{"formula": "rutile germanium dioxide", "sg": "P42/mnm", "case": "v_{O}-Si_{Ge} associate, charge +1, spin 1/2, about C2v symmetry, nucleus: Ge with 6 O at 1.88 to 1.93 Å, 3.41 Å from the atom with the most spin", "xc": "HSE06", "remark": "this charge is never the stable one", "CQ(⁷³Ge) [MHz]": 17.4, "EFG asymmetry parameter η": 0.58, "Voronoi spin population of the atom [electrons]": 0.020, "s-projected spin magnetization within the atom's PAW sphere [electrons]": 0.011, "local p-channel spin population (PAW-sphere projection) [electrons]": 0.011, "atomic d spin population ρd (PAW sphere) [electrons]": 0.003}
{"formula": "zinc-blende boron phosphide", "sg": "F-43m", "case": "K_{B}", "xc": "HSE06", "nearest-neighbour distance dNN of K (neighbour: P), charge +1 [Å]": 2.38, "K dopant offset from the lattice site at q = +1 [Å]": 0.90, "nearest-neighbour distance dNN of K (neighbour: P), charge -1 [Å]": 2.42, "K dopant offset from the lattice site at q = -1 [Å]": 0.89, "nearest-neighbour distance dNN of K (neighbour: P), charge -2 [Å]": 2.48, "K dopant offset from the lattice site at q = -2 [Å]": 0.88}
{"formula": "bixbyite yttrium oxide", "case": "v_{Y}-N_{O} associate, q = +1, S = 1/2, 6-fold coordinated Y site with a mean O–Y distance of 2.28 Å, approximate C1 symmetry", "xc": "HSE06", "combined contribution of all nitrogen atoms to the net spin magnetisation [electrons]": 0.65, "combined contribution of all oxygen atoms to the net spin magnetisation [electrons]": 0.33, "combined contribution of all yttrium atoms to the net spin magnetisation [electrons]": 0.02}
{"formula": "zinc-blende Si0.5Ge0.5", "case": "Co_{Si}, an ordered alloy, charge 0, spin 1/2, about C3v symmetry, nucleus: Ge with 3 Si at 2.39 to 2.41 Å and 1 Co at 2.40 Å, 2.4 Å from the atom with the most spin, mean of 3 alike", "xc": "r²SCAN on HSE06 geometries", "remark": "may be spin-contaminated; the isotropic part lacks core polarization", "a_iso(⁷³Ge) [MHz]": 13.3, "uniaxial part (A∥ − A_iso)/2 of the Ge-73 hyperfine tensor [MHz]": 5.96}
{"formula": "bare Al(111)", "case": "ordered monolayer of the phosphonic acid C4H11O3P (R-PO(OH)2 → RPO3H* + ½ H2, R = butyl), 3.63 molecules per nm², 1 per cell", "xc": "optB88-vdW on rev-vdW-DF2 geometries", "remark": "this kind of calculation missed its lab check; such changes were mostly too negative; noisy by about 0.05 eV; a thicker slab binds a little more weakly", "work-function modification Δϕ due to the coating [eV]": -1.69}
{"formula": "sphalerite zinc telluride", "case": "Bi_{Zn}, lowest-energy structure taken separately for each charge", "xc": "DD-r²SCAN", "remark": "not checked against measurements", "lowest eigenvalue of the elastic dipole tensor in charge state -1, with the Fermi level at the VBM (positive for lattice expansion) [eV]": 8.8, "intermediate principal value of the elastic dipole tensor (positive = expansive) for charge state -1, Fermi level at the VBM [eV]": 9.4, "largest eigenvalue of the defect force-dipole tensor at charge -1, with the Fermi level at the valence band edge (positive when the defect expands the lattice) [eV]": 10.7}
{"formula": "amorphous In-Zn oxide (In:Zn = 1:1)", "case": "O atom (bonded to 3 In and 1 Zn; 3.75 Å from the defect) at interstitial H (charge -1; as a hydroxyl; nearest metals Zn at 2.5 Å, Zn at 2.5 Å, In at 2.6 Å, In at 2.9 Å and In at 3.1 Å)", "xc": "r2SCAN", "remark": "not checked against measurements; a learned potential made the glass; it may ionize in a larger cell; metals trap two of the electrons, and in HSE06 such forms are almost never as stable as charge +1; includes a lasting rearrangement of the glass; without the cell's charged background, about 0.2 eV higher per unit of positive charge; with the core hole its sign may differ", "initial-state O 1s core-level binding energy shift relative to the O average in the defect-free film [eV]": 0.10, "initial-state oxygen 1s core-electron binding energy minus that of the same atom without the defect [eV]": 0.17}
{"formula": "CuCl(110) surface", "case": "reaction Cu(HCOO)* → Cu vacancy + Cu(HCOO)(g) at a top Cu atom (originally bonded to 3 Cl), 1.60 nm² slab cell", "xc": "HSE06-D3(BJ)//r²SCAN+rVV10", "remark": "not checked against measurements; the whole slab distorted, so it may not be the real surface", "etch product desorption energy [eV]": 2.64}